Task: estimate the r2SCAN on r2SCAN+rVV10 geometries result for a C atom (in a molecule with no bond to the surface; bonded to 3 H and O; 7.3 Å above the adsorbate-free surface's top heavy atom) of intact adsorbed Hf(OMe)4 on Ru(0001) with 1 ML of H in fcc sites (surface coverage 0.99 nm⁻²).
Answer: Bader charge of C (ground state) 0.63 e

Task: estimate the r2SCAN on r2SCAN+rVV10 geometries result for a C atom (bonded to 3 F and C) of intact adsorbed CF3COOH on hydroxylated (-111) face of monoclinic-phase ZrO2 bearing 4.5 bridging OH groups per square nanometer (surface coverage 0.75 nm⁻²) (remark: at best metastable, as a reacted form is lower; a bond of the surface opens).
Answer: Bader charge of C (ground state) 1.83 e, Bader charge of C (with the core hole, counting its charge) 0.92 e and adsorbate's gain of Bader electrons with the core hole (which overstates the charge transfer) 0.22

Q: What does r2SCAN on r2SCAN+rVV10 geometries give for a C atom (bonded to 3 H and Al; one of 2 alike) of intact adsorbed AlMe3 on clean GaN(10-10) surface (surface coverage 1.01 nm⁻²) (remark: partly dissociated, with a bond stretched by over 18%; at best metastable, as a reacted form is lower)?
A: The Bader charge of C (ground state) is -0.75 e, the Bader charge of C (with the core hole, counting its charge) is -1.40 e and the adsorbate's gain of Bader electrons with the core hole (which overstates the charge transfer) is 0.14.

Task: estimate the r2SCAN on r2SCAN+rVV10 geometries result for a C atom (in a molecule with no bond to the surface; bonded to 3 H and C; one of 12 alike) of intact adsorbed Hf(OtBu)4 on hydroxylated α-Al2O3(0001), with 15.3 bridging OH per nm² (coverage 0.73 per nm²).
Answer: Bader charge of C (ground state) 0.00 e, Bader charge of C (with the core hole, counting its charge) -1.10 e, adsorbate's gain of Bader electrons with the core hole (which overstates the charge transfer) 0.05 and range of the initial-state C 1s shifts over the like atoms (highest less lowest) 0.24 eV

Task: estimate the r2SCAN on r2SCAN+rVV10 geometries result for a C atom (bonded to 2 F, and to O and Hf of the surface) of intact adsorbed CF2 on amorphous HfO2 bearing 6.7 OH groups per square nanometer (surface coverage 0.84 nm⁻²) (remark: one small patch, and a learned potential made the glass; partly dissociated, with a bond stretched by over 18%; at best metastable, as a reacted form is lower; a bond of the surface opens).
Answer: Bader charge of C (ground state) 1.22 e, Bader charge of C (with the core hole, counting its charge) 0.62 e and adsorbate's gain of Bader electrons with the core hole (which overstates the charge transfer) 0.91

Q: What does r2SCAN on r2SCAN+rVV10 geometries give for a C atom (in C16H40N4Ta, which has no bond to the surface; bonded to 2 H, N and C; one of 6 alike) of reacted Ta(NtBu)(NEt2)3 (turned into C16H40N4Ta (with H from the slab, with no bond to the surface)) on β-Si3N4(0001) surface with 6.0 OH and 6.0 NH groups per nm² (surface coverage 0.67 nm⁻²) (remark: the surface is metastable, as it has a lower form; other products may be lower)?
A: The Bader charge of C (ground state) is 0.41 e, the Bader charge of C (with the core hole, counting its charge) is -0.71 e, the adsorbate's gain of Bader electrons with the core hole (which overstates the charge transfer) is 0.05 and the range of the initial-state C 1s shifts over the like atoms (highest less lowest) is 0.24 eV.

Q: What does r2SCAN on r2SCAN+rVV10 geometries give for a C atom (in C8H18N2Ni; bonded to 2 N and C) of the adsorbed product of the step Si-H* + Ni(iPr-amd)2 → Si-Ni(iPr-amd)* + HiPr-amd (iPr-amd = N,N'-diisopropylacetamidinato) on Si(100)-(2×1), with one H on each dimer atom (coverage 0.85 per nm²) (remark: the product may have lower forms)?
A: The Bader charge of C (ground state) is 1.20 e.

Task: estimate the r2SCAN on r2SCAN+rVV10 geometries result for a C atom (bonded to 3 H and O) of intact adsorbed MeOH on clean 4H-SiC (11-20) (surface coverage 0.93 nm⁻²) (remark: at best metastable, as a reacted form is lower).
Answer: Bader charge of C (ground state) 0.36 e